First-principles data

Cl2H6Li3O6Sb in No. 166, (02-21) surface
functional: r²SCAN
valence band maximum below the vacuum level: 7.8 eV

FeGeRhRu in No. 216
functional: r²SCAN
shear elastic modulus: 86 GPa
Young's modulus E: 228 GPa

strontium pyrotantalate in No. 36
functional: r2SCAN+rVV10
formation enthalpy: -3.4 eV/atom

CuIr2Rh2 in No. 166
functional: r²SCAN
shear elastic modulus: 149 GPa
Young's modulus E: 382 GPa

Hf12O23 in No. 1, neutral hafnium vacancy, Hf-rich
functional: r²SCAN
formation energy: 5.2 eV

YV31C31H in No. 12
functional: r²SCAN
formation enthalpy: -0.5 eV/atom

Li6MgTe4 in P42/nmc, (201) surface, against: InP
functional: r2SCAN+rVV10
ionisation energy I at the semilocal level: 4.91 eV
semilocal electron affinity χ = E_vac − EC: 1.91 eV

Hf3O7Sn in No. 29
functional: HSE
computed smallest direct gap: 3.19 eV
computed Eg (with SOC): 2.98 eV

N4ZnZr8 in No. 87
functional: r²SCAN
degree of elongation of the equilibrium particle shape: 1.07
flatness of the Wulff construction: 1
area fraction of the dominant facet family in the Wulff shape: 42 %
⟨γ⟩_Wulff: 1.83 J m⁻²
formation energy ΔEf for a 5 nm crystallite: -1.017 eV/atom
Wulff crystal sphericity: 0.94

CsInSb in C2/m
functional: r2SCAN+rVV10
V/N: 37 A^3/atom

MgAlBO4 in Pnma
functional: r²SCAN
bulk modulus B0: 180 GPa

LuHf2Ta4N8 in Cmcm
functional: r²SCAN
net magnetic moment μ: 0.0 μB/atom

AlBe2SbTe2 in No. 9
functional: r2SCAN+rVV10
net magnetic moment μ: 0.0 μB/atom

LiO4PrSi in No. 82, hydrogen at an interstitial site
functional: r²SCAN
remark: 4f moments left out
binding energy of a single interstitial H atom: -2.53 eV
volume change on inserting one H atom: 2.6 Å3
difference in total cell magnetic moment (with minus without one interstitial H atom): 1 Bohr magnetons

Ba2Ca6Rh in Fm-3m
functional: r2SCAN+rVV10
formation enthalpy: -0.1 eV/atom

BiCaPt in No. 216, (1 0 0) surface
functional: r2SCAN+rVV10
work function φ: 4.0 eV